| formula | case | functional | remark | result |
|---|---|---|---|---|
| 4H-SiC (P63mc) with a substitutional Al concentration of 3.0×10²¹/cm³ (6.25% of C lattice sites) | ordered array of neutral impurities on hexagonal (h) sites, 4 nearest-neighbor Si, pure host's r2SCAN lattice, local symmetry 3m, spin-orbit coupling neglected | HSE06 on r2SCAN geometries | not checked against measurements; another form is close in energy, and other methods may prefer it | shift on doping of the lowest level into which the valence band edge splits (majority spin) -0.294 eV; spectral weight of the lowest level into which the valence band edge splits (majority spin) 69 %; shift on doping of the second-lowest level into which the valence band edge splits (majority spin) 2.493 eV; spectral weight of the second-lowest level into which the valence band edge splits (majority spin) 16 % |
| substitutionally doped 2H-WSe2 (P63/mmc, N on Se, site fraction 6.25%, N_N = 2.0×10²¹ cm⁻³) | periodically doped bulk layered solid, neutral dopants, cell held at the pristine r2SCAN+rVV10 size and shape, no spin-orbit interaction | TASK on r2SCAN+rVV10 geometries | not checked against measurements; its carriers are neither clearly free nor bound; the valence band edge is ill-defined | shift on doping of the lowest level into which the valence band edge splits -0.391 eV; spectral weight of the lowest level into which the valence band edge splits 52 %; shift on doping of the second-lowest level into which the valence band edge splits 1.136 eV; spectral weight of the second-lowest level into which the valence band edge splits 36 % |
| InAs (F-43m) with Ge on 3.7% of the As sites (6.6×10²⁰ cm⁻³) | periodic array of neutral dopants, at the undoped r2SCAN+rVV10 lattice, no spin-orbit coupling | HSE06 on r2SCAN geometries | not checked against measurements | shift on doping of the lowest level into which the valence band edge splits -0.449 eV; spectral weight of the lowest level into which the valence band edge splits 12 %; shift on doping of the second-lowest level into which the valence band edge splits 0.179 eV; spectral weight of the second-lowest level into which the valence band edge splits 87 % |
| SiGe (F-43m) with In replacing 0.926% of the Si atoms (2.2×10²⁰ cm⁻³) | ordered alloy, neutral dopants in a periodic supercell, undoped r2SCAN lattice parameters, without SOC | LAK on r2SCAN geometries | not checked against measurements | shift on doping of the lowest level into which the valence band edge splits -0.384 eV; spectral weight of the lowest level into which the valence band edge splits 10 %; shift on doping of the second-lowest level into which the valence band edge splits 0.077 eV; spectral weight of the second-lowest level into which the valence band edge splits 89 % |
| ZnO (P63mc) with Sb on 6.25% of the Zn sites (2.6×10²¹ cm⁻³) | periodic array of neutral dopants, at the undoped r2SCAN lattice, site symmetry 1, no spin-orbit coupling | LAK on r2SCAN geometries | not checked against measurements; another form is close in energy, and other methods may prefer it | shift on doping of the lowest level into which the valence band edge splits -0.054 eV; spectral weight of the lowest level into which the valence band edge splits 19 %; shift on doping of the second-lowest level into which the valence band edge splits 0.015 eV; spectral weight of the second-lowest level into which the valence band edge splits 51 % |
| β-phase Ga2O3 (C2/m) at a doping level of 1.6×10²¹ cm⁻³ (Sb substituting for 4.17% of the Ga atoms) | neutral dopant in a periodic supercell, site coordinated by 6 O, undoped r2SCAN lattice parameters, C_s site symmetry, without SOC | TASK on r2SCAN geometries | not checked against measurements; another form is close in energy, and other methods may prefer it | shift on doping of the lowest level into which the valence band edge splits -0.074 eV; spectral weight of the lowest level into which the valence band edge splits 16 %; shift on doping of the second-lowest level into which the valence band edge splits -0.011 eV; spectral weight of the second-lowest level into which the valence band edge splits 76 % |
| 4H-SiC (P63mc) with a substitutional Sb concentration of 3.0×10²¹/cm³ (6.25% of C lattice sites) | ordered array of neutral impurities on hexagonal (h) sites, 4 nearest-neighbor Si, pure host's r2SCAN lattice, local symmetry 3m, spin-orbit coupling neglected | TASK on r2SCAN geometries | not checked against measurements; another form is close in energy, and other methods may prefer it; the valence band edge is ill-defined | shift on doping of the lowest level into which the valence band edge splits (majority spin) -0.399 eV; spectral weight of the lowest level into which the valence band edge splits (majority spin) 65 %; shift on doping of the second-lowest level into which the valence band edge splits (majority spin) 1.895 eV; spectral weight of the second-lowest level into which the valence band edge splits (majority spin) 24 % |
| 3C-SiC (F-43m) with Sb on 0.926% of the C sites (4.5×10²⁰ cm⁻³) | periodic array of neutral dopants, at the undoped r2SCAN lattice, no spin-orbit coupling | TASK on r2SCAN geometries | not checked against measurements | shift on doping of the lowest level into which the valence band edge splits -0.154 eV; spectral weight of the lowest level into which the valence band edge splits 45 %; shift on doping of the second-lowest level into which the valence band edge splits 0.172 eV; spectral weight of the second-lowest level into which the valence band edge splits 52 % |
| 2H-MoSe2 (P63/mmc) with As on 6.25% of the Se sites (2.0×10²¹ cm⁻³) | bulk layered crystal, periodic array of neutral dopants, at the undoped r2SCAN+rVV10 lattice, no spin-orbit coupling | HSE06 on r2SCAN+rVV10 geometries | not checked against measurements | shift on doping of the lowest level into which the valence band edge splits -0.553 eV; spectral weight of the lowest level into which the valence band edge splits 20 %; shift on doping of the second-lowest level into which the valence band edge splits 0.385 eV; spectral weight of the second-lowest level into which the valence band edge splits 77 % |
| Si-substituted SnO2 (P42/mnm, Sn-site dopant fraction x = 4.17%, N_Si = 1.1×10²¹ cm⁻³) | periodically doped with neutral impurities, r2SCAN cell parameters from before doping, excluding SOC | TASK on r2SCAN geometries | not checked against measurements | shift on doping of the lowest level into which the valence band edge splits -0.271 eV; spectral weight of the lowest level into which the valence band edge splits 13 %; shift on doping of the second-lowest level into which the valence band edge splits 0.172 eV; spectral weight of the second-lowest level into which the valence band edge splits 83 % |
| InGaZnO4 in the R3m structure with 25% Ti occupancy of the Zn positions (dopant density 3.1×10²¹ cm⁻³) | ordered uncharged dopants in a crystal with separate gallium and zinc layers, r2SCAN-optimized lattice of the undoped material, spin-orbit effects ignored | TASK on r2SCAN geometries | not checked against measurements; dopant states pin the Fermi level, so the carrier count is an estimate; the valence band edge is ill-defined | shift on doping of the lowest level into which the valence band edge splits (majority spin) -0.977 eV; spectral weight of the lowest level into which the valence band edge splits (majority spin) 11 %; shift on doping of the second-lowest level into which the valence band edge splits (majority spin) -0.451 eV; spectral weight of the second-lowest level into which the valence band edge splits (majority spin) 46 %; shift on doping of the third-lowest level into which the valence band edge splits (majority spin) 5.894 eV; spectral weight of the third-lowest level into which the valence band edge splits (majority spin) 20 % |
| heavily indium-doped SiGe (F-43m, 1.5×10²¹ dopant atoms/cm³ on 6.25% of the germanium sites) | ordered alloy, neutral dopants in a periodic supercell, undoped r2SCAN lattice parameters, without SOC | TASK on r2SCAN geometries | not checked against measurements | shift on doping of the lowest level into which the valence band edge splits -1.082 eV; spectral weight of the lowest level into which the valence band edge splits 9 %; shift on doping of the second-lowest level into which the valence band edge splits 0.286 eV; spectral weight of the second-lowest level into which the valence band edge splits 88 % |